Crystal & Case & Method & Remark & Result \\
\hline
gaseous FeF(CO)3 & name: tricarbonylfluoroiron & CCSD(T)//ωB97X-D3(BJ) & not checked against measurements; a large triples correction; a ground state's spin is unsure & adiabatic ionization energy 7.51 eV \\
gaseous TiCl2(dmae) & name: dichloro(2-dimethylaminoethoxo)titanium & ωB97M-V//ωB97X-D3(BJ) & not checked against measurements & adiabatic ionization energy 6.91 eV \\
gaseous TiCl3(dmp) & name: trichloro(3-dimethylaminopropyl)titanium & r2SCAN-D4//ωB97X-D3(BJ) & not checked against measurements; the ion is at best metastable & adiabatic ionization energy 7.78 eV \\
gaseous triaz & name: the neutral radical of the 1,3-diisopropyltriazenido ligand & CCSD(T)//ωB97X-D3(BJ) & - & adiabatic ionization energy 6.49 eV; adiabatic electron affinity 1.95 eV \\